Computed values

At the transition-state theory on rev-vdW-DF2//r²SCAN+rVV10 level, the reaction O-H* + MoO2Cl2 → O-MoO2Cl* + HCl at a full inhibitor layer of butylphosphonic acid (bound by BuPO3H2 + OH* → PC4H10O3* + H2O; 3.4 per nm²) on amorphous SiO2 with 4.1 OH/nm² (lateral cell area 1.45 nm², under 10 Pa of gas) (remark: not checked against measurements; an unconfirmed saddle; one patch of a glass that a learned potential made; the slab has a lower form; with estimated vibrations) shows a log10 of the forward rate constant from the adsorbed state (s⁻¹) at 400 °C of -2.6.